Calculated properties

When AlN(10-10), with one F on each top Al and one H on each top N, after adsorbing 8.6 HF per nm² (0.93 nm² cell) is calculated with r²SCAN+rVV10 (remark: a rebuilt layer, which a real surface needn't reach; from a provisional projection), the mean H-N ICOHP for added hydrogen bonded to 1 N is -9.04 eV and the ICOBI_avg (H–N) for added H with 1 H–N bonds is 0.83.